Simulation summary

Crystal & Symmetry & Case & Theory & Remark & Result & measured \\
\hline
ordered Sn$_{0.5}$Ge$_{0.5}$Te & Pmn2$_1$, orthorhombic & - & LDA & doubtful & N(E) within ~0.2 eV of E$_F$ 0.040 states/eV per atom & - \\
Mg$_3$Sb$_2$As$_2$P$_2$ & Cmm2, orthorhombic & -0.5% uniaxial strain parallel to [010] & revTPSS & - & N(E) within ~0.2 eV of E$_F$ 0.251 states/eV per atom & - \\
rock-salt InP & Fm-3m & - & GGA-PBE & - & N(E) within ~0.2 eV of E$_F$ 0.554 states/eV per atom; polycrystalline shear modulus in the Voigt-Reuss-Hill approximation 35.33 GPa; isotropic Young's modulus in the Voigt–Reuss–Hill (VRH) scheme 91.40 GPa; elastic tensor component C$_{11}$ 142.2 GPa; elastic tensor component C$_{12}$ 39.61 GPa; elastic tensor component C$_{44}$ 27.40 GPa & InP (F-43m): shear modulus = 33 GPa, Young's modulus = 89 GPa \\
LiCu3 & I4/mmm & - & GGA-PBEsol & - & N(E) within ~0.2 eV of E$_F$ 0.299 states/eV per atom; average Fermi velocity 8.904 10⁵ m/s & - \\